AlICl4 [C2/c]
functional: r2SCAN meta-GGA
heat of formation: -1.22 eV/atom